Computed values

r²SCAN+rVV10 run on initially clean AlN(10-10) with 4.3 nm⁻² of N replaced, each by 3 Cl, A = 0.93 nm² per surface cell (remark: a rebuilt layer, which a real surface needn't reach) finished: mean Bader charge (added Cl bonded to 2 Al) = -0.87 e, mean Cl-Al bond length (added Cl bonded to 2 Al) = 2.254 Å
r²SCAN run on Ir [Fm-3m], one chlorine atom captured by a single vacancy, Cl adjacent to 9 Ir (remark: rough, from a coarse k-mesh) finished: relaxation volume = 4.4 Å³
rev-vdW-DF2 run on hydroxylated α-Al2O3(0001), with 15.3 bridging OH per nm², band of the bend of OH bonded to two Al and Hf (the lower in wavenumber of 2 such; one mode per cell) at the reacting site after the step O-H* + HfI4 → O-HfI3* + HI, 1.4 nm² cell (remark: such values missed their lab check in r2SCAN+rVV10; the product may have lower forms) finished: harmonic wavenumber = 1074 cm-1
r²SCAN run on amorphous phase of In-Ga-Zn-O with 2:1:1 cation stoichiometry, O atom (bonded to 2 In, 1 Ga and 1 Zn; 3.55 Å from the defect) at interstitial H (charge -1; as a hydroxyl; nearest metals Zn at 2.5 Å, Ga at 2.8 Å, In at 2.8 Å, In at 3.0 Å and In at 3.0 Å) (remark: such values missed their lab check; a learned potential made the glass; it may ionize in a larger cell; metals trap two of the electrons, and in HSE06 such forms are almost never as stable as charge +1) finished: quadrupole coupling C_Q of ¹⁷O = -3.85 MHz, field-gradient asymmetry η = 0.33
r²SCAN ΔSCF run on low-density amorphous InGaZnO4 (5.24 g/cm³), Zn atom (neighbours O at 1.84, 1.86, 2.07 and 2.13 Å; nearest metal Zn at 3.13 Å; 2.41 Å from the defect) at interstitial H (charge +1; as a hydroxyl; nearest metals Zn at 2.4 Å, Zn at 2.5 Å, In at 2.7 Å, Ga at 3.5 Å and In at 3.6 Å) (remark: not checked against measurements; a learned potential made the glass; without the cell's charged background, about 0.2 eV higher per unit of positive charge) finished: core-level Zn 2p binding-energy shift (relative to its element's mean in the defect-free film) = -0.06 eV
LDA run on 1T-HfS2 bilayer in the AA (AbC AbC) configuration, stacking notation starts at the bottom, capitals mark anions (remark: not checked against measurements) finished: interlayer spacing between the facing atomic planes = 2.792 Å, interlayer shear mode of rigid layers = 18.4 cm-1, interlayer breathing mode of rigid layers = 35.6 cm-1
r²SCAN+rVV10 run on bare Co(0001) surface, reaction Ru(tmm)(CO)3 → Ru(tmm)(CO)2* + CO* (Ru(tmm)(CO)3 = tricarbonyl(trimethylenemethane)ruthenium) at a full inhibitor layer of acetic acid (bound by AcOH → C2H3O2* + ½ H2; 6.8 per nm²), less one molecule per cell,, slab cell with a surface area of 1.47 nm² (remark: not checked against measurements; a spectator ligand has slipped on or left its metal; other bonds change too; the inhibitors move aside, over an unknown barrier) finished: reaction energy (from the separated reactants to the adsorbed products) = 0.86 eV
HISS run on V_O–S complex near the a-Al2O3/a-InGaZnO4 interface, d_int = 0.4 Å (in a-Al2O3, from interface #2) (remark: one site in one model; a metastable level in HSE06; the defect moves or rebonds away from this site; includes a wider rearrangement of the stack; its depth differs with its charge; the same calculation in HSE06 missed its lab check) finished: transition level above valence band of amorphous InGaZnO4 (+4/+3) = 2.47 eV
HSE06 on r²SCAN+rVV10 geometries run on tetragonal (P42/nmc) ZrO2 doped with 6.25 at.% Si (cation basis), epitaxial constraint: polar phase (111), biaxial strain 0%, orientation of lowest energy for this phase, 1 SQS, Zr30Si2O64 (remark: the same calculation in r2SCAN+rVV10 missed its lab check) finished: energy relative to the polar Pca21 film = -26.1 meV per formula unit
harmonic transition-state theory on RPBE//rev-vdW-DF2 run on reaction Si2* → 2 Si* on Si-terminated NiSi2(111) finished: log10 of the backward rate constant in s⁻¹ (300 °C, per site at unit coverages) = 4.9
ωB97X-D3(BJ) run on post-reactive complex in the gas-phase reaction of MoF6 with N2H4 to give Mo(NH2NH)F5 and HF, 2S+1 = 1 finished: H-F distance (bond that the reaction forms) = 0.95 Å, H-F Mayer bond order (bond that the reaction forms) = 0.89
PW6B95-D3(BJ)//ωB97X-D3(BJ) run on the gas-phase reaction MoCl5 + cyclo[OSiH2OSiH2OSiH2OSiH2] → Mo(OSiH2OSiH2OSiH2OSiH2Cl)Cl4, second reactant: a molecular model of a siloxane ring of four Si; surface modeled: silica (remark: not checked against measurements) finished: activation enthalpy at 298 K (from separated reactants, doublet path) = 29.9 kJ/mol